Calculated properties

TiCr3Ge2C2 (space group P3m1) by r²SCAN -> imaginary part of the interband dielectric function at 3 eV 15, imaginary part of the interband dielectric function at 5 eV 11
trigonal Rb3MnCr2Cl9 (space group P-3m1) by HSE06 -> calculated lowest direct bandgap 1.45 eV
orthorhombic C20H30Br2Th (space group Fmm2) by r2SCAN+rVV10 -> principal component of the electric field gradient at the thorium site -20.1 ×10²¹ V/m², asymmetry parameter η of the Th EFG tensor 0.32, Th NQCC (absolute value) 1511 MHz, maximum thorium nuclear quadrupole resonance (NQR) frequency 445 MHz, principal component of the electric field gradient at the bromine site 9.68 ×10²¹ V/m², asymmetry parameter η of the Br EFG tensor 0.61
orthorhombic LaMn2GeN (space group Cmcm) by r²SCAN -> average volume of lanthanum atoms by Bader partitioning 20.3 Å^3, average volume of manganese atoms by Bader partitioning 13.1 Å^3, average volume of germanium atoms by Bader partitioning 22.7 Å^3, average volume of nitrogen atoms by Bader partitioning 14.2 Å^3
LiPbVO4 (space group P21/m) by r2SCAN+rVV10 -> mdh* 7.4 m_0, valence-band effective DOS at 300 K 5.1e+20 cm⁻³, energy separation between the two highest valence bands 0.14 eV
monoclinic Sr2AgCl6 (space group P21/c) by r2SCAN+rVV10 shifted to the HSE06 gap -> n∞ 1.98, electronic contribution to the dielectric constant 3.93, index of refraction at 589 nm 2.08, optical birefringence (λ → ∞) 0.243, birefringence at 589 nm 0.331, absorption threshold for vertical transitions at α = 1 μm⁻¹ 1.66 eV
trigonal ZrTi3As2P2 (space group P3m1) by r²SCAN -> real part of the relative permittivity at 633 nm 0.84, imaginary part of the dielectric constant at a wavelength of 633 nm 21
NdIr2Si2 (space group P4/nmm) by r²SCAN -> resistivity–mean free path product along the worst axis 34.0 ×10⁻¹⁶ Ω m²
monoclinic SrZnTeO5 (space group C2/c) by r²SCAN -> average volume of strontium atoms by Bader partitioning 16.9 Å^3, average volume of zinc atoms by Bader partitioning 11.0 Å^3, average volume of tellurium atoms by Bader partitioning 8.5 Å^3, average volume of oxygen atoms by Bader partitioning 14.4 Å^3
hexagonal K3YbSi2O7 (space group P63/mcm) by HSE06 -> calculated E_gap 4.5 eV
Ce2SiBr2 (space group R-3m) by HSE06 -> calculated E_gap 0.7 eV
Sr4Bi6Se13 (space group P21/m) by HSE06 -> calculated E_gap 0.9 eV
rhombohedral NiGaF6 (space group R-3) by r2SCAN+U -> calculated E_gap 1.7 eV
triclinic C11H18O4 (space group P-1) by r2SCAN+rVV10 -> DOS effective mass md* of the conduction band 7.9 m_0, NC (300 K) 5.5e+20 cm⁻³, gap to the next-higher conduction band 0.11 eV, effective mass of holes 13 m_0, mdh* 13 m_0, valence-band effective DOS at 300 K 1.1e+21 cm⁻³
cubic RhPdAgSn (space group F-43m) by r²SCAN -> reflectance at 450 nm 44 %, reflectance at 550 nm 48 %, reflectance at 633 nm 53 %, reflectance at 650 nm 53 %
tetragonal La2MnAgAs2O2 (space group P-4m2) by r²SCAN -> principal component of the electric field gradient at the lanthanum site 9.78 ×10²¹ V/m², asymmetry parameter η of the La EFG tensor 0.09, La NQCC (absolute value) 48.7 MHz, maximum lanthanum nuclear quadrupole resonance (NQR) frequency 10.4 MHz, principal component of the electric field gradient at the manganese site 0.89 ×10²¹ V/m², asymmetry parameter η of the Mn EFG tensor 0.00
tetragonal Li2Mg2RuPdSn2 (space group P-4m2) by r²SCAN -> principal component of the electric field gradient at the magnesium site -0.43 ×10²¹ V/m², asymmetry parameter η of the Mg EFG tensor 0.87, Mg NQCC (absolute value) 2.06 MHz, maximum magnesium nuclear quadrupole resonance (NQR) frequency 0.556 MHz, principal component of the electric field gradient at the ruthenium site -0.66 ×10²¹ V/m², asymmetry parameter η of the Ru EFG tensor 0.00
tetragonal V3O6(AsO4) (space group P-4m2) by r2SCAN+rVV10 -> mean atomic volume 12 Å³/atom
tetragonal Ti4Ni4Si7 (space group I4/mmm) by r²SCAN -> real part of the relative permittivity at 633 nm 2.7, imaginary part of the dielectric constant at a wavelength of 633 nm 20
rhombohedral ZnCoFe4O8 (space group R3m) by r2SCAN+U shifted to the HSE06 gap -> refractive index for 589 nm light polarised normal to the c axis 2.36, refractive index nc at 589 nm 2.30
Hf2IrIn (space group P4/mmm) by r²SCAN -> number of electrons in occupied 5p states per In atom 2.4, occupied In 5p band center relative to the Fermi level -3.03 eV
orthorhombic BaSrAuIn (space group Amm2) by r²SCAN -> L* value 75, a* 2, colour coordinate b* 12, chroma in the CIE L*a*b* colour space 12
tetragonal Cr8Mn (space group I4/mmm) by r²SCAN -> intraband plasma frequency 2.32 eV, rms electron group velocity at EF 2.70 ×10⁵ m/s, resistivity–mean free path product (ρλ) 26.2 ×10⁻¹⁶ Ω m², smallest principal plasma frequency 2.16 eV, maximum plasma frequency 2.40 eV, electrical resistivity times electron mean free path (ρ·λ) for transport along the best axis 24.6 ×10⁻¹⁶ Ω m²
monoclinic La3Ni2Ga4 (space group C2/m) by r²SCAN -> L* value 78, a* 0.00, colour coordinate b* 2, chroma in the CIE L*a*b* colour space 2